r2SCAN+rVV10 gives orthorhombic LiGaSb4 [F222] a computed Kane energy EP of the lowest direct interband transition of 1.79 eV.

r²SCAN gives monoclinic Mg3As2I12 [P2/m] a computed Kane energy EP of the lowest direct interband transition of 0.00 eV.

r²SCAN predicts that cubic Pb3ZnO4 [P213] has a computed Kane energy EP of the lowest direct interband transition of 0.16 eV.

r2SCAN+D4 predicts that orthorhombic germanium monosulfide [Cmcm] (gap: HSE06, wavelength: 589, thickness: 500) has a computed Kane energy EP of the lowest direct interband transition of 1.96 eV.

r²SCAN gives monoclinic Hg5S4O14 [C2] (gap: HSE06, wavelength: 589, thickness: 500) a computed Kane energy EP of the lowest direct interband transition of 1.57 eV.

r²SCAN predicts that trigonal LaZn2NbN4 [P3121] has a computed Kane energy EP of the lowest direct interband transition of 0.05 eV.

r²SCAN gives hexagonal tungsten diselenide [P63/mmc] a computed Kane energy EP of the lowest direct interband transition of 3.48 eV.

r2SCAN+U predicts that tetragonal MnTiVO4 [P4122] has a computed Kane energy EP of the lowest direct interband transition of 0.01 eV, a computed absorption onset offset E_onset − Eg of 0.08 eV, a Δn(589 nm) of 0.192 and a real refractive index (589 nm) of 1.53.

r²SCAN gives orthorhombic aluminum antimonate [Cmm2] (gap: G0W0, wavelength: 589, thickness: 500) a computed Kane energy EP of the lowest direct interband transition of 0.00 eV.

r2SCAN+U predicts that monoclinic La5W2O12 [C2/m] has a computed Kane energy EP of the lowest direct interband transition of 0.00 eV, a computed absorption onset offset E_onset − Eg of 0.38 eV, a Δn(589 nm) of 0.257 and a real refractive index (589 nm) of 2.19.

r²SCAN gives hexagonal W2TeSe3 [P-6m2] a computed Kane energy EP of the lowest direct interband transition of 0.12 eV.

r²SCAN predicts that orthorhombic GaAlTe3 [Cmc21] (gap: HSE06, wavelength: 589, thickness: 500) has a computed Kane energy EP of the lowest direct interband transition of 0.07 eV.

r²SCAN predicts that monoclinic Tl4MgNb2O8 [C2/m] has a computed Kane energy EP of the lowest direct interband transition of 0.23 eV.

r²SCAN predicts that Ga2Ti6O13 [C2/m] has a computed Kane energy EP of the lowest direct interband transition of 0.06 eV.

r2SCAN+rVV10 predicts that cubic CsScP2Se6 [P213] has a computed Kane energy EP of the lowest direct interband transition of 0.05 eV.

r2SCAN+rVV10 gives K3Cu3SeS2 [Cmcm] a computed Kane energy EP of the lowest direct interband transition of 2.91 eV.

r2SCAN+rVV10 gives tetragonal Li2BaSnS4 [I-42m] a computed Kane energy EP of the lowest direct interband transition of 0.00 eV.

r²SCAN predicts that Ni2In-type cesium platinide has a computed Kane energy EP of the lowest direct interband transition of 0.55 eV and a computed absorption onset offset E_onset − Eg of 0.41 eV.

r2SCAN+rVV10 gives trigonal Li2CaSi4S4 [P-3m1] a computed Kane energy EP of the lowest direct interband transition of 1.60 eV.

r2SCAN+rVV10 predicts that orthorhombic HgIn2Te3Se [P212121] has a computed Kane energy EP of the lowest direct interband transition of 2.11 eV and a computed absorption onset offset E_onset − Eg of 0.37 eV.

r²SCAN predicts that monoclinic Lu2Sn4O7 [P21] has a computed Kane energy EP of the lowest direct interband transition of 0.22 eV.